Computed values

Calculations on Li2MgGeTe4 [No. 82] (under biaxial strain of +2% in the (001) plane) with r2SCAN meta-GGA yield an atomic volume of 32 Å³ per atom.
With DD-RSH-CAM, we obtain for Ca3ZnO4 [Cmmm] a calculated E_gap of 6.1 eV.
Calculations on Nb2Ni [No. 69] with HSE06 hybrid DFT yield a mean density of states in a window of roughly ±0.2 eV centred on EF of 0.608 states/eV per atom and a mean carrier speed at the Fermi energy of 5.585 10⁵ m/s.
Calculations on La2ScAg3 [No. 123] with HSE06 hybrid DFT yield a mean density of states in a window of roughly ±0.2 eV centred on EF of 0.690 states/eV per atom, an isotropic shear modulus μ (Hill approximation) of 19.51 GPa, an isotropic Young's modulus in the Voigt–Reuss–Hill (VRH) scheme of 52.52 GPa, an elastic stiffness coefficient c11 of 65.29 GPa, an elastic stiffness coefficient c12 of 46.51 GPa and an elastic stiffness coefficient c13 of 53.10 GPa.
With DFT (PBEsol), we obtain for V5Ni [P2/m] (+1% biaxial strain in the (001) plane) (remark: doubtful: it relaxed to a cell whose proportions differ from the given one's by over 8%) a wavenumber of the lowest-lying optical phonon at the Brillouin zone centre (negative if imaginary) of 142.2 cm⁻¹.
Calculations on Si3Ge7 [No. 160] with PBEsol+SOC yield a calculated E_gap of 0.2 eV.
With r2SCAN meta-GGA, we obtain for monoclinic copper germanium sulphide [No. 9] (biaxially strained by +1.5% in the (001) plane, cell otherwise fixed) a wavenumber of the lowest-lying optical phonon at the Brillouin zone centre (negative if imaginary) of 66.47 cm⁻¹.
With DFT-LDA, we obtain for LiTaOsSn [F-43m] a CBM effective mass of 0.40 m₀.
With HSE06 hybrid DFT, we obtain for Ga3AlAs2Sb2 [No. 25] (lattice parameters set to Ga3AlP2Sb2 values) a calculated direct gap Eg,dir of 0.986 eV.
Calculations on AgHfNbO5 [No. 15] (lattice parameters set to AgHfVO5 values) with HLE16 yield an average electronic part of the relative permittivity of 3.861 and a n_avg (long-wavelength limit, mean over directions) of 1.965.
Calculations on LaPdGa2Al4 [No. 123] with DFT (PBEsol) yield an elastic stiffness coefficient c33 of 160.7 GPa, an elastic stiffness coefficient c44 of 62.30 GPa, a Poisson's ratio from the Hill-averaged bulk and shear moduli of 0.263, a longitudinal sound velocity vl (polycrystalline) of 5.513 km s⁻¹, a transverse sound velocity vt of the polycrystalline aggregate of 3.128 km s⁻¹ and a Debye temperature derived from elastic moduli of 391.1 K.
Calculations on Zn2AlIn3O8 [No. 166] with r2SCAN meta-GGA yield a crystallographic density Dx of 6.287 g/cm³, a mean nearest-neighbour (NN) spacing of 2.004 Å, a lattice parameter along the a axis of 6.201 Å, a c-axis length of 14.99 Å, a mean interatomic distance between aluminum and its 6 nearest neighbouring atoms of 1.978 Å and a mean interatomic distance between indium and its 6 nearest neighbouring atoms of 2.158 Å.
Calculations on inverse perovskite Ti3InN (under biaxial strain of +2% in the (001) plane) with PET-OMat-S (machine-learned potential) yield a strain energy per atom of 4.810 meV per atom and an avg. in-plane stress (+ = tension) of 2.644 GPa.
With BEEF-vdW, we obtain for LiVO3 [Cm] an atomic volume of 16 Å³ per atom.
Calculations on TiVSi2 [Pmc21] with DFT (PBEsol) yield a room-temperature resistivity of 64 μΩ cm.
Calculations on GaInS3 [No. 36] with r2SCAN+D3(BJ) yield a maximum zone-centre phonon frequency ω_max of the modelled cell of 394.5 cm⁻¹.